Calculated properties

formula, case, theory, remark, thermodynamic threshold (T = 0 K) [eV]
electron-impact ion-pair formation from gas-phase AlCl(PH₃) giving Al(PH₃)⁺ and Cl⁻, -, PBE0-D3(BJ)//ωB97X-D3(BJ), not checked against measurements, 6.85
gas-phase dissociative ionization e⁻ + Zn(acac) → Zn + acac⁺ (rearranged) + 2 e⁻, acac: acetylacetonato, B2GP-PLYP-D3(BJ)//ωB97X-D3(BJ), not checked against measurements, 10.13
gas-phase electron-impact dissociative ionization CH₂Cl + e⁻ → H⁺ + CHCl + 2e⁻, -, CCSD(T)//ωB97X-D3(BJ), not checked against measurements; a ground state's spin is unsure; spin-contaminated, 17.93
electron-impact ion-pair formation from gas-phase SnCl₂I₂ giving SnClI₂⁺ and Cl⁻, -, ωB97M-V//ωB97X-D3(BJ), not checked against measurements, 7.86
gas-phase dissociative electron attachment e⁻ + InMe(SiH3) → InMe⁻ + SiH3, -, B2GP-PLYP-D3(BJ)//ωB97X-D3(BJ), not checked against measurements, 0.96
gas-phase dissociative electron attachment e⁻ + TeH(OSiMe3) → Te(OSiMe3) + H⁻, -, B2GP-PLYP-D3(BJ)//ωB97X-D3(BJ), not checked against measurements, 1.98
gas-phase dissociative electron attachment e⁻ + AlCl2(OEt) → AlCl(OEt) + Cl⁻, -, PBE0-D3(BJ)//ωB97X-D3(BJ), not checked against measurements, 1.38
dissociative electron attachment to gas-phase GaH₂(NH₃) producing GaH₂⁻ and NH₃, -, B2GP-PLYP-D3(BJ)//ωB97X-D3(BJ), not checked against measurements, -0.38
RuO⁺ + Br + 2e⁻ channel in electron ionization of gaseous RuOBr, -, ωB97M-V//ωB97X-D3(BJ), not checked against measurements; a ground state's spin is unsure, 11.38
gas-phase dissociative ionization e⁻ + BF3(thf) → BF2(thf) + F⁺ + 2 e⁻, thf: tetrahydrofuran, B2GP-PLYP-D3(BJ)//ωB97X-D3(BJ), not checked against measurements, 24.77
H⁻ production by DEA to gas-phase SiH(NH₂) with Si(NH₂) as the neutral fragment, -, CCSD(T)//ωB97X-D3(BJ), not checked against measurements, 2.48
"process SiF₃(OSiH₃)(g) + e⁻ → SiF₃(g) + SiH₃O⁺(g, rearranged) + 2e⁻", -, r²SCAN-D4//ωB97X-D3(BJ), not checked against measurements, 12.25